Calculated properties

Compound  Case  Theory  Remark  Result
NiSi(010) (clean surface, Pnma indexing, b = shortest axis)  surface Si atom (bonded to 4 Ni and Si, and to N of the adsorbate; 0.1 Å above the adsorbate-free surface's top heavy atom) beside intact adsorbed SiH(NMe2)3, adsorption density 0.89 nm⁻²  RPBE ΔSCF on r2SCAN+rVV10 geometries  its lab check passed, but had no case like this; the thin slab distorts; the surface is metastable, as it has a lower form; at best metastable, as a reacted form is lower  core-level Si 2p3/2 binding energy (from the Fermi level, calibrated to one measured line) 100.12 eV; core-level Si 2p3/2 binding-energy shift (relative to the substrate's own line) 0.44 eV
clean CoSi2(111) surface with Si–Co–Si trilayer termination  surface Si atom (bonded to 3 Co and 3 Si, and to C of the adsorbate; level with the adsorbate-free surface's top heavy atom) beside intact adsorbed CH2, adsorption density 0.91 nm⁻²  r2SCAN ΔSCF on r2SCAN+rVV10 geometries  its lab check passed, but had no case like this  core-level Si 2p3/2 binding energy (from the Fermi level, calibrated to one measured line) 98.85 eV; core-level Si 2p3/2 binding-energy shift (relative to the substrate's own line) -0.54 eV; initial-state part of the Si 2p3/2 shift (relative to the substrate's own line) -0.58 eV; final-state (screening) part of the Si 2p3/2 shift (relative to the substrate's own line) 0.04 eV
amorphous SiO2 with 4.1 Si-CH3 groups/nm²  surface Si atom (bonded to 2 O and C, and to F of the adsorbate; 0.4 Å below the adsorbate-free surface's top heavy atom) beside reacted XeF2 (split into Xe (with no bond to the surface), CH3F (with CH3 from the slab, with no bond to the surface) and F (on Si)), adsorption density 0.69 nm⁻²  HSE06 ΔSCF on r2SCAN+rVV10 geometries  its lab check passed, but had no case like this; one small patch, and a learned potential made the glass; other products may be lower  core-level Si 2p3/2 binding energy (from the vacuum level of the adsorbate-free surface, calibrated to one measured line) 107.85 eV; core-level Si 2p3/2 binding-energy shift (relative to the substrate's own line) -0.25 eV
bare TiSi2 (001) substrate (C54 phase)  Si atom (in C3H9Si; bonded to 3 C, and to Si of the surface) of reacted SiMe3Cl (split into C3H9Si (on Si and Ti) and Cl (on Ti)), adsorption density 0.64 nm⁻²  PBEsol ΔSCF on r2SCAN+rVV10 geometries  its lab check passed, but had no case like this; the thin slab distorts; the surface is metastable, as it has a lower form; other products may be lower  core-level Si 2p3/2 binding energy (from the Fermi level, calibrated to one measured line) 100.11 eV; core-level Si 2p3/2 binding-energy shift (relative to the substrate's own line) 0.95 eV
Si(100)-(2×1):H with H–Si–Si–H dimers  surface Si atom (bonded to 3 Si, and to O of the adsorbate; level with the adsorbate-free surface's top heavy atom) beside reacted 2,2,6,6-tetramethyl-3,5-heptanedione (enol) (turned into C11H21O2 (with H from the slab, on Si)), adsorption density 0.42 nm⁻²  HSE06 ΔSCF on r2SCAN+rVV10 geometries  its lab check passed, but had no case like this; other products may be lower  core-level Si 2p3/2 binding energy (from the vacuum level of the adsorbate-free surface, calibrated to one measured line) 104.83 eV; core-level Si 2p3/2 binding-energy shift (relative to the substrate's own line) 0.92 eV
clean β-Si3N4(0001) slab  surface Si atom (bonded to 3 N, and to S of the adsorbate; 0.1 Å below the adsorbate-free surface's top heavy atom) beside reacted H2S (split into SH (on Si) and H (on N)), adsorption density 0.67 nm⁻²  HSE06 ΔSCF on r2SCAN+rVV10 geometries  its lab check passed, but had no case like this; the surface is metastable, as it has a lower form; other products may be lower  core-level Si 2p3/2 binding energy (from the vacuum level of the adsorbate-free surface, calibrated to one measured line) 107.15 eV; core-level Si 2p3/2 binding-energy shift (relative to the substrate's own line) 0.34 eV
non-crystalline Al2O3 carrying 7.2 OH per nm² of surface  Si atom (bonded to 2 H and 2 Cl, and to O of the surface) of intact adsorbed SiH2Cl2, adsorption density 0.90 nm⁻²  r2SCAN ΔSCF on r2SCAN+rVV10 geometries  its lab check passed, but had no case like this; one small patch, and a learned potential made the glass; the surface is metastable, as it has a lower form; a bond of the surface opens  core-level Si 2p3/2 binding energy (from the vacuum level of the adsorbate-free surface, calibrated to one measured line) 107.38 eV
clean (-111) face of ZrO2 in the monoclinic phase  Si atom (bonded to 3 C and Cl) of intact adsorbed SiMe3Cl, adsorption density 0.75 nm⁻²  r2SCAN ΔSCF on r2SCAN+rVV10 geometries  its lab check passed, but had no case like this; at best metastable, as a reacted form is lower  core-level Si 2p3/2 binding energy (from the vacuum level of the adsorbate-free surface, calibrated to one measured line) 106.77 eV
TaN(100) (cubic, clean, distorted)  Si atom (in C6H15NSi; bonded to H and N, and to N and 3 Ta of the surface) of reacted SiH3(NiPr2) (split into C6H16NSi (on N and Ta) and H (on Ta)), adsorption density 0.65 nm⁻²  RPBE ΔSCF on r2SCAN+rVV10 geometries  its lab check passed, but had no case like this; the thin slab distorts; the surface is metastable, as it has a lower form; the slab is probably too thin, so it may be 0.4 eV off; other products may be lower  core-level Si 2p3/2 binding energy (from the Fermi level, calibrated to one measured line) 100.61 eV
uncovered (111) face of copper  Si atom (in C3H7Cl2Si; bonded to C and 2 Cl, and to 2 Cu of the surface) of reacted Si(nPr)Cl3 (split into C3H7Cl2Si (on Cu) and Cl (on Cu)), adsorption density 1.14 nm⁻²  RPBE ΔSCF on r2SCAN+rVV10 geometries  its lab check passed, but had no case like this; other products may be lower  core-level Si 2p3/2 binding energy (from the Fermi level, calibrated to one measured line) 100.87 eV
clean amorphous InGaZnO4  Si atom (in Cl3Si; bonded to 3 Cl, and to O of the surface) of reacted SiCl4 (split into Cl3Si (on O and Zn) and Cl (on Ga)), adsorption density 0.86 nm⁻²  PBEsol ΔSCF on r2SCAN+rVV10 geometries  its lab check passed, but had no case like this; one small patch, and a learned potential made the glass; other products may be lower  core-level Si 2p3/2 binding energy (from the vacuum level of the adsorbate-free surface, calibrated to one measured line) 108.88 eV
Ir(111) with a quarter monolayer of O adsorbed at fcc hollows in a (2×2) pattern  Si atom (in Cl3Si; bonded to 3 Cl, and to O of the surface) of reacted Si2Cl6 (split into Cl2Si (on Ir and O), Cl3OSi (with O from the slab, on Ir) and Cl (on Ir)), adsorption density 0.98 nm⁻²  RPBE ΔSCF on r2SCAN+rVV10 geometries  its lab check passed, but had no case like this; other products may be lower  core-level Si 2p3/2 binding energy (from the Fermi level, calibrated to one measured line) 102.91 eV
bare W(110)  Si atom (bonded to O and 3 C) of intact adsorbed SiMe3(OMe), coverage 0.88 per nm²  PBEsol ΔSCF on r2SCAN+rVV10 geometries  its lab check passed, but had no case like this; the hole is probably overscreened in this small cell  core-level Si 2p3/2 binding energy (from the Fermi level, calibrated to one measured line) 101.54 eV
Mo(110), with half a layer of O in threefold hollows (2×1)  Si atom (in F3Si; bonded to 3 F, and to O of the surface) of reacted SiF4 (split into F3Si (on O) and F (on Mo)), coverage 0.89 per nm²  PBEsol ΔSCF on r2SCAN+rVV10 geometries  its lab check passed, but had no case like this; other products may be lower  core-level Si 2p3/2 binding energy (from the Fermi level, calibrated to one measured line) 103.78 eV
bare NiAl(110) surface  Si atom (in CH3Cl2Si; bonded to C and 2 Cl, and to Ni of the surface) of reacted SiMeCl3 (split into CH3Cl2Si (on Ni) and Cl (on Al and Ni)), adsorption density 1.08 nm⁻²  RPBE ΔSCF on r2SCAN+rVV10 geometries  its lab check passed, but had no case like this; other products may be lower  core-level Si 2p3/2 binding energy (from the Fermi level, calibrated to one measured line) 101.03 eV
bare RuAl(110) surface  Si atom (in C5H16NSi2; bonded to N and 3 C) of reacted SiMe3(NHSiMe3) (split into C5H16NSi2 (on Ru) and CH3 (on Ru)), adsorption density 1.00 nm⁻²  r2SCAN ΔSCF on r2SCAN+rVV10 geometries  its lab check passed, but had no case like this; other products may be lower  core-level Si 2p3/2 binding energy (from the Fermi level, calibrated to one measured line) 100.82 eV
gaseous tris(dimethylamino)(methyl)silane (SiMe(NMe2)3)  Si atom (bonded to 3 N and C), free molecule  HSE06 ΔSCF on r2SCAN+rVV10 geometries  -  core-level Si 2p3/2 binding energy (from the vacuum level, calibrated to one measured line) 106.08 eV; core-level Si 2p3/2 binding-energy shift (relative to Si bonded to 4 H in gaseous SiH4) -1.02 eV
HfO2(-111) (monoclinic, hydroxylated, 2.3 terminal OH nm⁻² + 2.3 bridging OH nm⁻²)  Si atom (in SiH3; bonded to 3 H, and to 2 O of the surface) of reacted SiH3Cl (split into SiH3 (on Hf and O) and Cl (on Hf)), adsorption density 0.76 nm⁻²  PBEsol ΔSCF on r2SCAN+rVV10 geometries  its lab check passed, but had no case like this; other products may be lower  core-level Si 2p3/2 binding energy (from the vacuum level of the adsorbate-free surface, calibrated to one measured line) 106.48 eV